Computed values

orthorhombic WPt3 intermetallic in Pmmn, (100) slab, 9.1 Å thick; AM05; work function Φ: 5.32 eV
HfZrCTe in P-3m1; MACE-MPA-0 (machine-learned potential); second-order elastic constant C44: 100.6 GPa; νH: 0.266; aggregate compressional wave velocity VP: 5.343 km s⁻¹; polycrystalline shear wave velocity: 3.016 km s⁻¹; Debye temperature (elastic): 383.1 K
IrRh2Co4 in C2/m, (100) surface, 4.2 Å film; HSE12s (remark: doubtful); work function Φ: 4.35 eV
monoclinic K2CaSn2S4 (potassium calcium tin sulfide) in C2/m, (100) slab, 13.0 Å thick; DFT-PBEsol; EA: 2.98 eV
orthorhombic perovskite BaTiO3, Se_Ti center, 1 out of 6; DFT-r2SCAN; ΔE_sub: 8.14 eV
Ru2Co2CuAl5 in P4/mmm, (110) surface, 8.4 Å film; HISS; D(E) averaged from about 0.2 eV below to about 0.2 eV above EF: 0.299 states/eV per atom
Sc2ZrNiAu2Al3, (010)-oriented film, film thickness ca. 12 Å, Miller–Bravais indices {10-10} in the underlying hexagonal lattice; DFT-HSE06; D(E) averaged from about 0.2 eV below to about 0.2 eV above EF: 0.453 states/eV per atom
monoclinic ordered Hf1.5Ti0.5MoC2N in C2; DFT-r2SCAN; enthalpy of formation: -1.00 eV/atom
Sc2InN3 in Pmmn, (100) surface, 9.6 Å film; DFT-HSE06; EA: 3.42 eV
tetragonal WPd2Ag intermetallic in P4/mmm, (110) slab, 5.9 Å thick; DFT-HSE06; D(E) averaged from about 0.2 eV below to about 0.2 eV above EF: 0.358 states/eV per atom
FeW7B4 in C2/m, close pair; DFT-r2SCAN; closest separation of the Fe atom pair: 2.529 angstrom
tetragonal AgInGeO4 in I-4; SOGGA (remark: doubtful: it includes the strain energy of another functional's geometry); enthalpy of formation: -1.22 eV/atom
orthorhombic CuAsSe2 (100) surface in Pna21, 11.4 Å thick; HISS (remark: doubtful: the cell's symmetry or starting geometry may have kept it from a lower structure); EA: 4.49 eV
cubic CaAg2In intermetallic in Fm-3m, (110) slab, 9.8 Å thick; r2SCAN+D3(BJ)-ATM; E_surf: 0.87 J m-2
monoclinic ordered Mg0.5Cd0.5Te in C2/m; DFT (LDA); D(E) averaged from about 0.2 eV below to about 0.2 eV above EF: 0.309 states/eV per atom
tetragonal NiSn4 intermetallic in P4/nbm, (100) slab, 12.5 Å thick; DFT-HSE06 (remark: doubtful: it includes the strain energy of another functional's geometry); E_surf: 0.66 J m-2
KRhF6 in R-3; DFT-PBEsol; total magnetic moment per atom: 0.25 μ_B/atom
tetragonal PdNiP (palladium nickel phosphide) in P4/nmm; mBEEF; D(E) averaged from about 0.2 eV below to about 0.2 eV above EF: 0.641 states/eV per atom
hexagonal GdPdTl intermetallic in P-62m, (10-10) slab, 13.3 Å thick; HISS; total magnetic moment per atom: 2.46 μ_B/atom
WB2 in R-3m; DFT-HSE06; D(E) averaged from about 0.2 eV below to about 0.2 eV above EF: 0.261 states/eV per atom
tetragonal Ca4ZnAl intermetallic in P4/mmm, (110) slab, 5.2 Å thick; DFT-r2SCAN; E_surf: 0.61 J m-2
orthorhombic CaMg5Ag2 intermetallic in Immm, (100) slab, 7.2 Å thick; PET-OMat-S (machine-learned potential); E_surf: 0.67 J m-2
tetragonal LaPd6Bi intermetallic in P4/mmm, Li_Pd center (next to 4 La and 8 Pd), 1 out of 24; DFT-r2SCAN; D(E) averaged from about 0.4 eV below to about 0.4 eV above EF: 0.353 states/eV per atom
tetragonal Ni2B (nickel boride) in I4/mcm, Be_Ni center, 1 out of 16; DFT-PBEsol; ΔE_sub: -0.19 eV